Calculated properties

Si(100)-(2×1), with one H on each dimer atom, reaction Hf(OiPr)4 → HfC12H28O4(H)* (in which the surface's Si-H bond parts, with what it took from the surface in brackets; Hf(OiPr)4 = tetraisopropoxohafnium), 2.36 nm² cell by r2SCAN+rVV10 → O–Si separation at the saddle point for the bond that forms 2.04 Å, Si–H separation at the saddle point for the bond that breaks 1.53 Å, lower bound on the imaginary frequency along the reaction coordinate at the transition state 70 cm^-1